First-principles data

formula	case	method	remark	σAC (2D stress along armchair, positive for tension) [N/m]	zigzag-direction 2D stress (positive in tension) [N/m]
single-layer SnTe with the SnS-type structure	εxx = εyy = +2%, geometry optimized from a polar structure	r2SCAN+rVV10	not checked against measurements	0.67	1.09